DFT results

RPBE//rev-vdW-DF2 gives the reaction Ti(CH3)2Cp2* → Ti(CH2)(CH3)Cp2* + H* on Si-terminated C54-TiSi2(111) precovered with 8.8 Si per nm² (1.82 nm² cell) (remark: a pose with a barely broken bond is lower; an adsorbed state may be short-lived; the search may have missed a lower arrangement of the layer; only an estimate, as no saddle converged; the reactant is unbound in this method, so this means little) an E$_{a}$ from the adsorbed reactant of 0.78 eV.
rev-vdW-DF2 gives the reaction Al(EtCp)I2* → Al(EtCp)I* + I* on Al/Ir-terminated IrAl(110) (remark: this method missed its lab check; an adsorbate's ring lies on the surface, and has nearly left its metal; DFT didn't follow the whole path) an E$_{a}$ from the adsorbed reactant of 0.03 eV.
RPBE//rev-vdW-DF2 predicts that the reaction AlH(CH3)2Cl* → AlH(CH3)2* + Cl* on Al/Ru-terminated RuAl(110) (remark: the saddle is mainly another motion than the bond's breaking; further bonds break past the saddle) has an E$_{a}$ from the adsorbed reactant of 0.00 eV.
rev-vdW-DF2 gives the elementary step SiCl$_{2}$N(C(CH$_{3}$)(NCH(CH$_{3}$)$_{2}$))(CH(CH$_{3}$)$_{2}$)(ads) → SiClN(C(CH$_{3}$)(NCH(CH$_{3}$)$_{2}$))(CH(CH$_{3}$)$_{2}$)(ads) + Cl(ads) on NiSi(010) with Ni/Si termination, indexed with axes b < a < c (remark: this method missed its lab check) an E$_{a}$ from the adsorbed reactant of 0.19 eV.
optB88-vdW//rev-vdW-DF2 gives the reaction CoO(EtCp)* → Co(EtCp)* + O* on Co(0001) (remark: the same calculation in rev-vdW-DF2 missed its lab check) an E$_{a}$ from the adsorbed reactant of 0.46 eV.
r2SCAN+rVV10//rev-vdW-DF2 gives the decomposition of surface-bound CH$_{3}$CHC to surface-bound CH$_{2}$CHC and hydrogen adatom on Ir(100) (remark: the same calculation in rev-vdW-DF2 missed its lab check) an E$_{a}$ from the adsorbed reactant of 0.61 eV.
optB88-vdW//rev-vdW-DF2 gives the elementary step Cu(CF$_{3}$C(O)CC(CF$_{3}$)O)* → Cu* + CF$_{3}$C(O)CC(CF$_{3}$)O* on θ-CuAl$_{2}$(101) with Al/Cu termination (remark: the same calculation in rev-vdW-DF2 missed its lab check; an earlier saddle may be higher) an E$_{a}$ from the adsorbed reactant of 0.29 eV.
r2SCAN+rVV10//rev-vdW-DF2 gives the reaction Ru(hfac)2(CO)2* → Ru(CF3C(O)CC(CF3)O)(hfac)(CO)2* + H* on Ru(0001) precovered with 3.8 CO per nm² (1.59 nm² cell, hfac: hexafluoroacetylacetonate) (remark: the same calculation in rev-vdW-DF2 missed its lab check on clean surfaces' barriers; the barrier may be too high, as the path starts above the reactants' lowest state) an E$_{a}$ from the adsorbed reactant of 0.92 eV and an E$_{TS}$(covered) − E$_{TS}$(clean), both relative to the gas phase of 0.25 eV.
r2SCAN+rVV10//rev-vdW-DF2 gives breakdown of HfH(NH) already adsorbed on Hf/N-terminated HfN(100) into HfH* and NH* (remark: the same calculation in rev-vdW-DF2 missed its lab check) an E$_{a}$ from the adsorbed reactant of 2.46 eV.
optB88-vdW//rev-vdW-DF2 gives the reaction Ni(CH2CHCH2)(Cp)* → Ni(CH2CHCH)(Cp)* + H* on Ni-terminated δ-Ni2Si(100) (axes b < a < c) precovered with 3.8 Cl per nm² (supercell area of 1.05 nm²) (remark: the same calculation in rev-vdW-DF2 missed its lab check on clean surfaces' barriers; the layer rearranges into a higher form than its reference, and a lower one may exist; the barrier may be too high, as the path starts above the reactants' lowest state) an E$_{a}$ from the adsorbed reactant of 0.49 eV.
optB88-vdW//rev-vdW-DF2 predicts that the reaction CH3C(O)2CHC(CH)O* → CH3C(O)2CHC(C)O* + H* on Rh(100) (remark: the same calculation in rev-vdW-DF2 missed its lab check) has an E$_{a}$ from the adsorbed reactant of 0.77 eV.
RPBE//rev-vdW-DF2 predicts that F loss from SiHF* to give SiH* and F* on the Si-terminated (210) facet of HfSi (axis convention b < c < a) has an E$_{a}$ from the adsorbed reactant of 0.11 eV.
optB88-vdW//rev-vdW-DF2 gives the reaction CH* → C* + H* on Sc/Si-terminated ScSi(010) (axes c < a < b) (remark: the same calculation in rev-vdW-DF2 missed its lab check) an E$_{a}$ from the adsorbed reactant of 1.21 eV.
r2SCAN+rVV10//rev-vdW-DF2 predicts that SiHCH$_{3}$* → CH$_{3}$* + SiH* on the Mo/Si-terminated tetragonal MoSi$_{2}$(110) surface (remark: the same calculation in rev-vdW-DF2 missed its lab check) has an E$_{a}$ from the adsorbed reactant of 1.09 eV.
RPBE//rev-vdW-DF2 gives SiHCl$_{3}$* → SiHCl$_{2}$* + Cl* on Ru/Si-terminated CsCl-type RuSi(110) with 14.4 Si/nm² preadsorbed (supercell area of 0.97 nm²) (remark: the surface itself rearranges; the reactant is unbound in this method, so this means little) an E$_{a}$ from the adsorbed reactant of 0.98 eV.
r2SCAN+rVV10//rev-vdW-DF2 gives the reaction Ta(CH3)3Cl2* → Ta(CH3)3Cl* + Cl* on Al-terminated Al3Ta(110) precovered with 3.6 CH3CH(CH2)CH3 per nm² (1.4 nm² cell) (remark: the same calculation in rev-vdW-DF2 missed its lab check on clean surfaces' barriers; the barrier may be too high, as the path starts above the reactants' lowest state; the saddle has no imaginary mode on a rigid slab; the layer rearranges into a higher form than its reference, and a lower one may exist) an E$_{a}$ from the adsorbed reactant of 1.03 eV and a transition-state energy referenced to the vapor-phase reactant of 0.52 eV.